DFT results

Task: estimate the PBEsol result for an isolated Sb atom adsorbed at the B-type ledge of Pt(111) (triangular microfacet geometry) (remark: not checked against measurements).
Answer: adsorption energy at the step foot, relative to the free atom (negative = bound) -5.631 eV

Task: estimate the PBEsol result for In/Cu(100), single adatom at a close-packed step (remark: the same calculation in r2SCAN+rVV10 missed its lab check on metal adatoms).
Answer: adsorption energy at the step foot, relative to the free atom (negative = bound) -3.467 eV